crystal & space group & case & theory & remark & Eem for electron capture at q = 0 (vertical, if radiative) [eV] & vertical absorption energy for exciting an electron from the defect at charge -1 to the conduction band [eV] \\
\hline
monoclinic HfO2 & P2_1/c, #14 & oxygen vacancy next to indium incorporated on the hafnium sublattice, O site surrounded by 3 Hf atoms averaging 2.08 Å away, m_tot(q = 0) = 1 μB, m_tot(q = -1) = 0 μB & DFT-HSE06 & one charge is never the lowest (negative U); such energies were too low in their lab check & 0.92 & 3.91 \\